Computed values

Crystal	Case	Functional	Result
α-aluminum oxide	chlorine-nitrogen pair (ClO–NO), charge state +1, total spin 1/2, approximate point group C1	DD-PBE0 on HSE06 geometries	total spin population on the Al atoms 0.03 electrons; total spin population on the Cl atoms 0.05 electrons; total spin population on the N atoms 0.83 electrons; total spin population on the O atoms 0.09 electrons
wurtzite aluminum nitride	hafnium-magnesium pair (HfAl–MgAl), charge state +1, total spin 1/2, point group approx. Cs	DD-PBE0 on HSE06 geometries	total spin population on the Al atoms -0.01 electrons; total spin population on the Hf atoms 0.00 electrons; total spin population on the Mg atoms 0.03 electrons; total spin population on the N atoms 0.98 electrons
monoclinic hafnia	aluminum-niobium pair (AlHf–NbHf), charge state -1, total spin 1/2, approximate point group C1	r²SCAN on HSE06 geometries	total spin population on the Al atoms 0.00 electrons; total spin population on the Hf atoms 0.06 electrons; total spin population on the Nb atoms 0.73 electrons; total spin population on the O atoms 0.20 electrons